Calculated properties

Q: What does r2SCAN give for ScZrZn (space group I4mm)?
A: The magnetization M is 0.00 μB/atom.

Task: estimate the r2SCAN+rVV10 result for RbScTe2 (space group R-3m).
Answer: magnetization M 0.00 μB/atom

Task: estimate the r2SCAN+rVV10 result for Rb2Se2 (space group P-62m).
Answer: magnetization M 0.00 μB/atom

Task: estimate the HSE06 result for ZrV₂O₇ (space group Pa3̄).
Answer: magnetization M 0.00 μB/atom

Task: estimate the r2SCAN result for Rb₄ThO₄ (space group C2/m).
Answer: magnetization M 0.00 μB/atom

Q: What does r2SCAN give for Mn2NH (space group P-3m1)?
A: The magnetization M is 0.00 μB/atom.

Q: What does PBEsol give for RbNi₂Si₂ (space group I4/mmm)?
A: The magnetization M is 0.00 μB/atom.

Q: What does r2SCAN+rVV10 give for Tl₂Ba₃I₈ (space group Pnma)?
A: The magnetization M is 0.00 μB/atom.

Task: estimate the r2SCAN result for Ga₂(HPO₃)₃·4H₂O (space group P2₁).
Answer: magnetization M 0.00 μB/atom

Q: What does r2SCAN give for NaSmGeS₄ (space group P2₁) (remark: 4f moments left out)?
A: The magnetization M is 0.00 μB/atom.

Q: What does r2SCAN give for NaMgHfH₅ (space group R3m)?
A: The magnetization M is 0.00 μB/atom.

Q: What does LDA give for MgMoO₄ (space group Cmcm)?
A: The magnetization M is 0.00 μB/atom.

Task: estimate the r2SCAN+rVV10 result for TlTcO₄ (space group P2₁3).
Answer: magnetization M 0.00 μB/atom

Task: estimate the r2SCAN result for Pd₂PbBi₂ (space group I4/mmm).
Answer: magnetization M 0.00 μB/atom

Task: estimate the HSE06 result for Li₂AgSb (space group Fm3̄m).
Answer: magnetization M 0.00 μB/atom

Task: estimate the r2SCAN+rVV10 result for high-temperature BaGeO₃.
Answer: magnetization M 0.00 μB/atom

Task: estimate the r2SCAN result for Li₂Cu₃Zn (space group P3̄m1).
Answer: magnetization M 0.00 μB/atom

Q: What does r2SCAN+rVV10 give for RaHfSeS₂ (space group Ima2)?
A: The magnetization M is 0.00 μB/atom.

Task: estimate the r2SCAN+rVV10 result for BSeCl (space group Amm2).
Answer: magnetization M 0.00 μB/atom

Task: estimate the r2SCAN+rVV10 result for GeBrF₇ (space group Amm2).
Answer: magnetization M 0.00 μB/atom

Q: What does r2SCAN give for NbS (space group I41md)?
A: The magnetization M is 0.00 μB/atom.

Task: estimate the r2SCAN+D4 result for PSBr (space group P2₁/c).
Answer: magnetization M 0.00 μB/atom

Q: What does r2SCAN give for NbO-type MoN?
A: The magnetization M is 0.00 μB/atom.

Q: What does r2SCAN+rVV10 give for rock-salt BaS (space group Fm-3m)?
A: The magnetization M is 0.00 μB/atom.

Q: What does r2SCAN give for Cs₃CrN₃ (space group C2/m)?
A: The magnetization M is 0.00 μB/atom.

Q: What does r2SCAN+D4 give for ordered GeI₁.₅Cl₀.₅ (space group P3m1)?
A: The magnetization M is 0.00 μB/atom.

Q: What does r2SCAN give for MgZrTa₂O₈ (space group C2/c)?
A: The magnetization M is 0.00 μB/atom.

Task: estimate the r2SCAN result for BaPd₂Ge (space group P6₃/mmc).
Answer: magnetization M 0.00 μB/atom

Q: What does optB88-vdW give for γ′-GaSe?
A: The magnetization M is 0.00 μB/atom.

Task: estimate the r2SCAN result for LiAgMgS₂ (space group P3m1).
Answer: magnetization M 0.00 μB/atom

Task: estimate the r2SCAN result for Li3ScF6 (space group P321).
Answer: magnetization M 0.00 μB/atom

Task: estimate the optB86b-vdW result for NO2Cl (space group Pmmn).
Answer: magnetization M 0.00 μB/atom